Within GGA-PBE, MgZnO2 in P3m1 (+2% biaxial strain in the (10-10) plane, other dimensions held) is found to have an effective mass of electrons of 0.24 m_e. InAlS3 in P63/mmc was studied in GGA-PBE, where its effective mass of electrons equals 0.15 m_e. Within PW91, InGa2AlO6 in Cm (at 9 GPa) is found to have an effective mass of electrons of 0.25 m_e. Within GGA-PBEsol, Li2TaNbO6 in R3 (+0.8% biaxial strain in the (0001) plane) (remark: doubtful) is found to have an effective mass of electrons of 1.20 m_e. Within revPBE, CdZnTiSe4 in I-4 (remark: doubtful) is found to have an effective mass of electrons of 0.88 m_e. Hg2CrO4 in C2/c (on the lattice of Hg2MoO4) was studied in r2SCAN+rVV10, where its effective mass of electrons equals 0.64 m_e. Within GGA-PBEsol, CdSn2O3 in C2/m (+2.4% uniaxial strain along [010], other dimensions held) is found to have an effective mass of electrons of 0.45 m_e. Within DFT-LDA, NaMnBi in P4/nmm (+1.5% biaxial strain in the (110) plane, other dimensions held) (remark: doubtful: the result may have an error that comes from the set-up or the analysis) is found to have an effective mass of electrons of 1.22 m_e.